First-principles data

bismuth at the [1-10] tilt Σ3 (111) symmetric coincidence-site-lattice grain boundary in BCC Mo, on the most open Mo site of the GB, 1 solute/0.69 nm² by r2SCAN (remark: this method missed its lab check) -> E_seg vs. substitutional solute in bulk Mo (E_seg < 0: segregation favored) -1.76 eV